| Formula | Symmetry | System | Theory | Remark | Result |
|---|---|---|---|---|---|
| Ca1 Ga4 O7 | C2/c | palladium substituting for gallium (Pd$_\text{Ga}$) (site 1 of 2), 12.5% Pd | HSE | - | unit-cell parameter a 13.44 Å; b-axis lattice constant 9.195 Å; c 5.567 Å; average of the 4 shortest interatomic distances from the doping site 2.018 Å; relative change in volume per atom -0.356 % |
| C15 NbCr2 | Fd-3m | Pt substituting for Nb, 1 in 8 | GGA-PBEsol | - | near-Fermi-level density of states (DOS, window half-width ≈ 0.4 eV) 1.074 states/eV per atom |
| Ca2 Ge3 O8 | C2/m | - | GGA-PBEsol | - | ΔE$_f$ -2.3 eV/atom |
| Se1 Si1 Th1 | I4/mmm | antimony substituting for silicon (Sb$_\text{Si}$), 1 in 10 | GGA-PBEsol | - | near-Fermi-level density of states (DOS, window half-width ≈ 0.4 eV) 0.246 states/eV per atom |
| Au2 Bi1 In2 Sb1 | P$\bar{4}$m2 | - | r²SCAN | - | unit-cell parameter a 4.815 Å; c 6.667 Å |
| ordered Mg$_{0.2}$Zn$_{0.8}$Zr | P4/mmm | (110)-oriented surface, 9.4 Å film | HSE | - | calculated band gap 0.0 eV |
| ordered Ba$_{0.75}$Sr$_{0.25}$ | C2/m | (100)-oriented surface, 15.3 Å film | PET-MAD-S 1.6 (machine-learned potential) | - | surface energy 0.3 J/m2 |
| Cr8 Rh1 | I4/mmm | (101)-oriented surface, 8.1 Å film | HISS | - | calculated band gap 0.0 eV |
| S4 Se1 Sr6 Te1 | C2/m | - | r²SCAN | - | ΔE$_f$ -2.3 eV/atom |
| Br6 K2 U1 | Fm$\bar{3}$m | - | HSE | doubtful | calculated band gap 0.0 eV |
| Al1 Cu2 Ta1 | P4/mmm | (110)-oriented surface, 6.1 Å film | r2SCAN+SOC | - | work function 4.4 eV |
| Bi3 Te4 | - | two-dimensional structure | WC | doubtful | near-Fermi-level density of states (DOS, window half-width ≈ 0.4 eV) 0.424 states/eV per atom |
| Sc3 Te4 | C2/m | (001)-oriented surface, 18.8 Å film | r2SCAN+D3(BJ)-ATM | doubtful: it includes the strain energy of another functional's geometry | surface energy 1.1 J/m2 |
| Al3 Cu1 La3 Pd2 | P$\bar{6}$2m | (10$\bar{1}$0)-oriented surface, 12.5 Å film | r²SCAN | - | surface energy 1.1 J/m2 |
| BaGa5 | - | (10-10) film, about 8 Å thick, with Au for the outermost Ga | DFT-LDA | - | work function 4.2 eV |
| F1 La1 P1 Rh1 | P4/nmm | neutral antisite lanthanum on the rhodium sublattice (La$_\text{Rh}$), 32-atom cell | HSE | - | near-Fermi-level density of states (DOS, window half-width ≈ 0.4 eV) 0.306 states/eV per atom |
| Cr3 Mn3 Te8 | R$\bar{3}$m | sulfur substituting for tellurium (S$_\text{Te}$) (next to 3 Cr and 1 Mn), 1 in 16 | GGA-PBEsol | - | ΔE$_{sub}$ -0.7 eV |
| ordered Cd$_{0.5}$Zn$_{0.5}$S | Pmc2$_1$ | (110)-oriented surface, 3.4 Å film | MACE-MPA-0 (machine-learned potential) | - | surface energy 0.2 J/m2 |
| Fe1 Sb2 | Pnnm | (001)-oriented surface, 4.7 Å film | GGA-PBEsol | - | spin polarisation near the Fermi level -47.47 %; maximum local spin moment 1.937 μ_B |
| Mg8Pd2Sn3 | Cmmm | (100) surface, 4.3 Å film | HSE | - | near-Fermi-level density of states (DOS, window half-width ≈ 0.2 eV) 0.282 states/eV per atom |
| B3 Hf2 | Cmcm | - | PET-MAD-S 1.6 (machine-learned potential) | - | B$_0$ 183 GPa |
| As1 Pd4 Sn3 Sr2 | P$\bar{4}$m2 | neutral tin vacancy (V$_\text{Sn}$) (5-fold site), 30-atom cell, from the pure elements | HSE | doubtful: it includes the strain energy of another functional's geometry | formation energy E$_f$ 1.8 eV |
| ordered Cd$_{0.8}$Zn$_{0.2}$S | Imm2 | - | Stillinger-Weber (force field) | - | lowest optical phonon frequency at Γ (imaginary shown as negative) 74.95 1/cm |
| ordered TaMoS$_{3.5}$Te$_{0.5}$ | P3m1 | neutral antisite tantalum on the molybdenum sublattice (Ta$_\text{Mo}$) (site 2 of 2), 36-atom cell, from the pure elements | MACE-MPA-0 (machine-learned potential) | doubtful: it includes the strain energy of another functional's geometry | formation energy E$_f$ -0.5 eV |